First-principles data

According to r²SCAN, Cs₄Ca₃H₁₀ (I4/mmm) has a volume of 21.1 Å³ per atom.
At the r²SCAN level, V₃WRu₂ (P4/mmm) shows a colour CIELAB (L*) of 82, a colour CIELAB (a*) of 0.00, a colour CIELAB (b*) of -1 and a colour CIELAB (C*) of 1.
According to r2SCAN+rVV10, Cs4Sb2Se5 (Cm) has a band centre from the valence band top (filled shells, Se 4p) of -1.27 eV.
According to r2SCAN + spin-orbit coupling, RbFe2Se3 (Cmcm) has an orbital moments (spins along [1 0.03 0], Fe) of 0.057 μB and an orbital moments (spins along c, Fe) of 0.062 μB.
According to r²SCAN, WNi₄Ru (Cmmm) has a plasma frequency of 4.45 eV, a rms Fermi velocity of 3.12 ×10⁵ m/s, a resistivity times mean free path of 8.57 ×10⁻¹⁶ Ω m², a lowest plasma frequency of 4.01 eV, a highest plasma frequency of 4.85 eV and a resistivity times mean free path along best axis of 7.17 ×10⁻¹⁶ Ω m².
At the r2SCAN+U level, Fe₅P₆TeO₂₄ (P1) shows an energy above hull of 62 meV/atom, a density of 3.64 g/cm³ and a formation energy with spin-orbit coupling of -2.079 eV/atom.
At the r²SCAN level, La₂Rh₄GaSn₃ (P4̄m2) shows a nearest neighbours (Rh–Sn) of 2.59 Å, a nearest neighbours (Rh–Ga) of 2.60 Å and a nearest neighbours (La–Rh) of 3.41 Å.
According to r²SCAN, cubic boracite Mg₃B₇O₁₃Cl has a gap slope with pressure of 53.5 meV/GPa, a calculated gap slope with log volume of -8.47 eV, a calculated least direct gap slope with log volume of -8.40 eV and a hydrostatic bulk modulus of 158 GPa.